Computed values

Task: estimate the r2SCAN+rVV10 result for non-crystalline Nb₁₇Si₁₁.₇Bi₂.₂O₆₉.₁ (remark: a learned potential made the glass).
Answer: gravimetric density 3.785 g/cm^3, Young's modulus E 58.542 GPa, mean cationic coordination number ⟨CN⟩ 4.829, average bond length 1.862 Å and ΔEf -2.797 eV atom⁻¹

Task: estimate the r2SCAN+rVV10 result for amorphous Si40N35H25 at 2.564 g/cm³ (remark: a learned potential made the glass).
Answer: pressure P 3.3 GPa

Q: What does r2SCAN+rVV10 give for non-crystalline Si₂₅.₂Mg₇.₇Al₃.₆O₆₃.₅ (remark: a learned potential made the glass)?
A: The gravimetric density is 2.487 g/cm^3, the Young's modulus E is 78.290 GPa, the mean cationic coordination number ⟨CN⟩ is 4.132, the average bond length is 1.731 Å and the ΔEf is -2.988 eV atom⁻¹.

Task: estimate the r2SCAN+rVV10 result for amorphous Ge42Si22Te36 (remark: a learned potential made the glass).
Answer: harmonic specific heat at 100 K 0.194 J/g·K, harmonic specific heat at 150 K 0.236 J/g·K, harmonic specific heat at 200 K 0.259 J/g·K, harmonic specific heat at 250 K 0.272 J/g·K, harmonic specific heat at 300 K 0.280 J/g·K and harmonic specific heat at 400 K 0.289 J/g·K

Task: estimate the hybrid DFT (HSE06) result for Sn_{Al} in non-crystalline LaAlO₃ (mean across sites) (remark: this method failed its lab check; a learned potential made the glass).
Answer: charge-state transition level (+1/0) referenced to the VBM 3.42 eV, donor ionization energy (+1/0) 1.85 eV, acceptor ionization energy (0/-1) 2.55 eV, charge-state transition level (0/-1) under the CBM 2.72 eV, charge-state transition level (+1/-1) referenced to the VBM 2.98 eV and charge-state transition level (+1/-1) under the CBM 2.28 eV

Q: What does r2SCAN+rVV10 give for non-crystalline germanium-arsenic-antimony-tellurium (30 at.% Ge, 12 at.% As, 13 at.% Sb and 45 at.% Te) (remark: a learned potential made the glass; this method failed its lab check; its conductivities tend to be low)?
A: The κAF(600 K) is 0.154 W m-1 K-1.

Q: What does r2SCAN with HSE06's shift give for non-crystalline Y₃₆.₇Hf₂.₈O₆₀.₆ (remark: a learned potential made the glass)?
A: The computed band gap energy by the Tauc method is 5.266 eV and the index of refraction at 633 nm is 2.004.

Q: What does r2SCAN+rVV10 give for non-crystalline SiCN:H (17 at.% Si, 23 at.% C, 18 at.% N and 42 at.% H, ρ = 2.080 g/cm³) (remark: a learned potential made the glass)?
A: The harmonic specific heat at 500 K is 1.41 J/g·K and the harmonic specific heat at 600 K is 1.56 J/g·K.